bare rutile TiO2(110), ordered monolayer of the thiol C11H24OS (R-SH → RS* + H*, R = 11-hydroxyundecyl, H* on a surface anion) by optB88-vdW on rev-vdW-DF2 geometries (remark: not checked against measurements; sensitive to the slab's thickness; a small difference, which magnifies errors; at one density or more, not every molecule is bonded to the surface; at one density or more, protons moved, so the layer isn't quite the equation's product) -> differential reaction energy per molecule from 3.49 to 5.23 molecules/nm² (negative = favorable) -1.6 eV